Calculations on V2GaC (space group P63/mmc) with HISS yield a density of states within about 0.4 eV of the Fermi level of 0.392 states/eV per atom.

With HSEsol, we obtain for the (100) surface of ZnSeF (space group C2) (17.0 Å film) (remark: doubtful: it includes the strain energy of another functional's geometry) a surface energy of 0.3 J/m2.

Calculations on a (0001) film of TaNi3 (about 13 Å thick, with Fe for the outermost Ni) with HSE06 hybrid DFT yield a largest spin moment on one atom of 2.765 μB.

Calculations on La₃Pt₃InGaSn (space group Pm, no. 6) with MACE-MPA-0 (machine-learned potential) yield a transverse speed of sound in a polycrystal of 1.887 km/s and an elastic Debye temperature of 219.4 K.